Calculated properties

HfWB2 (space group Amm2) by DFT (r2SCAN) -> formation energy from the elements -0.70 eV/atom
Tl2UTe3 (space group C2/m) by r²SCAN+rVV10 -> formation energy from the elements -0.70 eV/atom
Zr4Fe (space group I4/m) by DFT (r2SCAN) -> formation energy from the elements 0.03 eV/atom
SrNi3P3 (space group Pm-3n) by DFT (r2SCAN) -> formation energy from the elements -0.68 eV/atom
Ba3YMg4 (space group P4/mmm) by DFT (r2SCAN) -> formation energy from the elements -0.04 eV/atom
Yb5Ge4 (space group Pnma) by DFT (r2SCAN) -> formation energy from the elements -0.85 eV/atom
Ca2Cu3Zn4 (space group Fmmm) by DFT (r2SCAN) -> formation energy from the elements -0.17 eV/atom
Pb2Ga(SeO3)2BrF2 (space group P21) by DFT (r2SCAN) -> formation energy from the elements -1.51 eV/atom
MgPd6Au5 (space group Cmmm) by DFT (r2SCAN) -> formation energy from the elements -0.24 eV/atom
FePtSb4 (space group P2/m) by DFT (r2SCAN) -> formation energy from the elements -0.22 eV/atom
RbMnSbTe3 (space group P2_1/m) by r²SCAN+rVV10 -> formation energy from the elements -0.62 eV/atom
Cs2GeSe4 (space group C2/m) by r²SCAN+rVV10 -> formation energy from the elements -0.94 eV/atom